Simulation summary

crystal & symmetry & case & functional & remark & result \\
\hline
AgZn & R$\bar{3}$m & - & DFT (r2SCAN) & doubtful: it includes the strain energy of another functional's geometry & energy relative to the CsCl type structure 19.90 meV/atom \\
TlI & Cmcm & - & r²SCAN+rVV10 & - & energy relative to the CsCl type structure -9.40 meV/atom \\
CuZr & Cmcm & - & PET-OMat-S (machine-learned potential) & - & energy relative to the CsCl type structure -22.55 meV/atom \\
CoFe & Cmmm & - & PET-OMat-S (machine-learned potential) & - & energy relative to the CsCl type structure 43.07 meV/atom \\
NiTi & R$\bar{3}$m & - & MEAM (force field) & - & energy relative to the CsCl type structure 401.8 meV/atom \\
B2 TiZn & Pm$\bar{3}$m & initial space group: Pmma & DFT (r2SCAN) & - & energy relative to the CsCl type structure -0.83 meV/atom; Poisson's ratio (Hill average) 0.310 \\
AlCu & Pm$\bar{3}$m & P4/mmm starting geometry & SevenNet-0 (machine-learned potential) & - & energy relative to the CsCl type structure 0.00 meV/atom \\
NiZn & R-3m & started as CuPt type & DFT-PBEsol & doubtful: it includes the strain energy of another functional's geometry & energy relative to the CsCl type structure 106.6 meV/atom \\
tetrataenite (NiFe) & - & optimized from a Cmmm geometry & PET-OMat-S (machine-learned potential) & - & energy relative to the CsCl type structure -144.0 meV/atom \\
GaBi & P63/mmc & - & WC & doubtful: it includes the strain energy of another functional's geometry & energy relative to the CsCl type structure 5.46 meV/atom \\
NbRu & Cmmm & - & PW91 & doubtful: it includes the strain energy of another functional's geometry & energy relative to the CsCl type structure 92.06 meV/atom \\
YHg & R-3m & - & rSCAN & doubtful: it includes the strain energy of another functional's geometry & energy relative to the CsCl type structure 143.6 meV/atom \\
TlBi & R$\bar{3}$m & - & PBEsol+D3 & doubtful: it includes the strain energy of another functional's geometry & energy relative to the CsCl type structure -47.39 meV/atom \\
MgY & P-6m2 & - & WC & doubtful: it includes the strain energy of another functional's geometry & energy relative to the CsCl type structure 134.0 meV/atom \\
L10 CoPt & - & - & MEAM (force field) & - & energy relative to the CsCl type structure -327.8 meV/atom \\